crystal & case & functional & remark & Bader atomic charge Q of the attacked phosphorus centre [e] & net Bader charge on the departing O [e] & Bader charge of the molecule-derived O [e] & Bader charge on the transferred H atom [e] \\
\hline
Si32P4O74 model of phosphosilicate glass with one phosphorus atom per eight silicon atoms & reaction P-O + CH3OH → P-OCH3 + H-O of one molecule with one P-O bond, at one 1.59 Å bond picked for a low transition state, with the attacked P bonded to 4 O, and the leaving O to 1 P and 1 Si at an angle of 136° to the bond, in the product & r²SCAN+rVV10 & the glass is a bond-switching model & 3.76 & -1.49 & -1.35 & 0.67 \\